First-principles data

When CdSn₃S₄ (R-3m, No. 166) is calculated with N12 (remark: doubtful: the gap is so narrow that the bands may be inverted), the harmonic average of the effective mass of holes over crystal directions is 0.253 mₑ.
We ran WC on Al₅SiS₄ (I4/m, No. 87) and found that its density of states N(E) averaged over approximately E_F ± 0.2 eV is 0.253 states/eV per atom.
We ran r2SCAN-L on CrAuPd₆ (P4/mmm, No. 123) (remark: not the ground state) and found that its magnetization M is 0.38 Bohr magnetons per atom.
When Co2Ni9As (P4/mmm) is calculated with r²SCAN, the density of states N(E) averaged over approximately E_F ± 0.4 eV is 0.967 states/eV per atom, the spin polarization near E_F is -65.99 % and the maximum local spin moment is 2.021 μB.
We ran GGA-PBEsol on Pd₃NiSn₂Sb₆ (R-3, No. 148) (biaxially strained by +0.5% in the (10-10) plane) and found that its cell volume per atom is 22.1 Å³ per atom.
We ran GGA-PBEsol on In₂SnTe (I-42d, No. 122) (remark: without LO-TO splitting) and found that its highest phonon wavenumber at q = 0 (without LO–TO splitting) is 191 cm⁻¹.
When RbCaVI₂Cl₄ (C2, No. 5) (spin-restricted) is calculated with GGA-PBEsol, the energy difference E − E_FM (reference initialized as FM) is 870.2 meV per V atom.
When Nb₂Ta₃Mo₄ (P-3m1, No. 164) is calculated with HSE, the cell volume per atom is 16.7 Å³ per atom.